Computed values

## melt-quenched amorphous InGaZnO4 (quench rate 270 K/ps), O atom (bonded to 1 In and 2 Ga; to 2 In and 2 Ga without the defect; 2.45 Å from the defect) at interstitial H (charge -1; as a hydroxyl; nearest metals Zn at 2.4 Å, Ga at 2.4 Å, Ga at 2.8 Å, Ga at 3.4 Å and Ga at 3.6 Å)
LAK on r2SCAN geometries results
remark: such values missed their lab check; a learned potential made the glass; metals trap two of the electrons, and in HSE06 such forms are almost never as stable as charge +1; includes a lasting rearrangement of the glass
¹⁷O NMR quadrupolar coupling parameter C_Q: 3.52 MHz